Calculated properties

Calculations on a neutral Te vacancy (next to 3 Ge and 3 Sb) in GeSb2Se2Te2 (R3m) (supercell of 28 atoms) with rev-vdW-DF2 yield an average outward displacement of the defect's nearest neighbors of -0.075 angstrom and a displacement d_max of the most displaced host atom of 0.194 angstrom. With MACE-MPA-0 (machine-learned potential), we obtain for Mg3Pr (Fm-3m) (remark: not the ground state) an isotropic aggregate VP of 4.588 km/s, a transverse wave speed cT in a polycrystalline solid of 2.741 km/s and a Debye temperature from elastic constants of 307.2 K.